## baddeleyite (ZrO<sub>2</sub>), F-H pair (F<sub>O</sub>–H<sub>i</sub>), ground-state structure at each charge state q
DD-r2SCAN results
remark: not checked against measurements
Ω<sub>rel</sub> at q = 0: 1.3 Å^3
slope of the defect formation energy versus biaxial strain in the (001) plane (tensile positive) for charge state 0: -40 meV/%
strain derivative of the defect formation energy under uniaxial tension along [100], charge state 0: -23 meV/%

## InGaZnO4 [P2/m], Li on Zn's site next to Si on Ga's site, with its cations ordered, in its lowest form at each charge
HSEsol results
remark: not checked against measurements
trace of the relaxation volume tensor for q = +1, E<sub>F</sub> at the VBM: -1.6 Å^3
relaxation volume ΔV<sub>rel</sub> of the +1 charge state, Fermi energy at the conduction band edge: 2.1 Å^3